Computed values

Calculations on As on the Si site neighboring F on the O site in low quartz (silica) (charge 0, atom: As with 3 O at 1.75 to 1.79 Å, part of the defect) with PBEsol ΔSCF on r2SCAN geometries (remark: such values missed their lab check) yield a core-level As 3d binding-energy shift (relative to As on Si's site at charge +1) of -3.15 eV.
With HSE06 ΔSCF on r2SCAN geometries, we obtain for N on As's site next to a vacancy of Ga in zinc-blende GaAs (F-43m) (charge -3, atom: As with 3 Ga at 2.41 to 2.42 Å, 2.2 Å from the defect) (remark: such values missed their lab check; one k-point can split like atoms by about 0.3 eV) a core-level As 3d binding-energy shift (relative to the perfect crystal) of -1.37 eV.
With PBEsol ΔSCF on HSE06 geometries, we obtain for an As atom (bonded to 2 Ga at 2.45 to 2.49 Å and 2 In at 2.63 to 2.64 Å; 2.9 Å into the In0.5Ga0.5As from the interface) in a stack of In0.5Ga0.5As(110) with an overlayer of Al2O3 (remark: atoms' shifts narrowly missed their lab check; one small model of the interface; the alloy is an ordered stand-in) a core-level As 3d binding-energy shift (relative to the mean line inside the In0.5Ga0.5As) of 0.07 eV, an initial-state part of the As 3d shift (relative to the mean line inside the In0.5Ga0.5As) of 0.02 eV and a final-state (screening) part of the As 3d shift (relative to the mean line inside the In0.5Ga0.5As) of 0.05 eV.
Calculations on an In monovacancy neighboring H in an interstitial position in CuAu-I ordered InGaAs2 (In and Ga in alternate (001) planes (the real alloy is mostly random), charge -2, atom: As with 2 Ga at 2.44 to 2.45 Å and 1 In at 2.61 Å, 2.3 Å from the defect) with r2SCAN ΔSCF (remark: such values missed their lab check; one k-point can split like atoms by about 0.3 eV) yield a core-level As 3d binding-energy shift (relative to the perfect crystal) of -0.92 eV, an initial-state part of the As 3d shift (relative to the perfect crystal) of -0.91 eV and a final-state (screening) part of the As 3d shift (relative to the perfect crystal) of -0.01 eV.